DFT results

We ran PET-OMAD-S (machine-learned potential) on Al₈TaTi₃ in #8 and found that its shear modulus (Hill average) is 73.89 GPa and its Young's modulus (Hill average) is 181.4 GPa.